Simulation summary

PBEsol predicts that the Ba-Pt-Li compound BaPt2Li4 (space group I4/mmm, No. 139) (at the lattice parameters of BaPt2Au4) has a density of states within about 0.2 eV of the Fermi level of 0.606 states/eV per atom.